First-principles data

DFT (r2SCAN) run on Zn5S2Se3 (Imm2), +2.4% uniaxial strain along [010], other dimensions held finished: minimum optical phonon frequency ω_min at the Γ point (imaginary modes negative) = 58.41 1/cm, mean electronic dielectric constant ε∞ = 6.035, long-wavelength index of refraction (isotropic average) = 2.457